Calculations on Rb₁₆B₈O₂₁ [P1, No. 1] with HSE06 yield a theoretical band-gap energy of 4.79 eV.
Calculations on Th₂PaP₄ (thorium protactinium phosphide) [I4̄2d, No. 122] with r2SCAN yield an enthalpy of formation of -1.51 eV atom⁻¹.
With r2SCAN, we obtain for Ta₂Al₂FeMn₃N₈ [Pc, No. 7] a net magnetic moment μ of 0.06 Bohr magnetons per atom.
Calculations on Ca₂OsO₆ (calcium osmium oxide) [P4₂/mnm, No. 136] with r2SCAN yield a mean atomic volume of 13.7 Å3/atom.
With r2SCAN, we obtain for a (100)-oriented surface of Ni₂PtIrO₈ (nickel platinum iridium oxide) [Cmm2, No. 35] a surface energy of 1.35 J m-2.
With HSE06, we obtain for Sn₃GeW₄O₁₆ [R3, No. 146] a net magnetic moment μ of 0.00 Bohr magnetons per atom.
Calculations on a Sb-for-S substitution in zinc-blende ZnS [F4̄3m, No. 216] with r²SCAN, against HSE06's band edges yield a distance of the deepest charge transition level from the closer band edge of 1.64 eV and an E_A − E_V for Sb of 1.64 eV.
Calculations on Mn₂AlSi₂ (manganese aluminum silicide) [C2/m, No. 12] with r2SCAN yield a mass density of 4.45 g/cc, an E_compound − E_competing phases of 161 meV atom⁻¹, a crystal binding energy relative to isolated atoms of 4.04 eV atom⁻¹ and a N(E_F) of 0.32 per eV per atom.
Calculations on AlZn₁₂MgLiGeF₃₂ [P1, No. 1] with r²SCAN+rVV10 yield a self-trapping energy for holes of 1.74 eV and a self-trapped hole level depth of 3.35 eV.
With r2SCAN, we obtain for YCuOBr2 [P4/nmm] a mass density of 4.97 g/cc, an E_compound − E_competing phases of 22 meV atom⁻¹ and a crystal binding energy relative to isolated atoms of 4.77 eV atom⁻¹.
With r²SCAN+rVV10, we obtain for a GaCuCOCl₄(001) slab [P1̄, No. 2] a VBM depth below vacuum of 6.79 eV.
With HSE06, we obtain for rhenium(III) chloride (ReCl₃) [R3̄m, No. 166] a theoretical band-gap energy of 1.52 eV.